DFT results

Q: What does DFT-r2SCAN give for the neutral V_C defect in Mo2C (dimolybdenum carbide) in P-31m, #162 (site 2d at 1/3 2/3 0.5, C-rich)?
A: The unrelaxed formation energy E_f is 0.87 eV and the total moment difference (final − initial) is 0.0 μ_B.

Q: What does DFT-r2SCAN give for the hexagonal holmium hydroxide(10-10) surface (top layer O, then 2 H)?
A: The E_surf is 0.4 J m⁻².

Q: What does DFT-r2SCAN give for HfZr2N in Cmc21?
A: The closest Hf–N contact distance is 2.20 angstrom and the closest Zr–N contact distance is 2.28 angstrom.

Q: What does DFT-r2SCAN give for the Mg_Zr-Ta_Zr complex in baddeleyite (zirconium dioxide) (remark: the host may rearrange around Mg_Zr–Ta_Zr(+1))?
A: The metastable donor level (+/0) above Ev is 0.56 eV.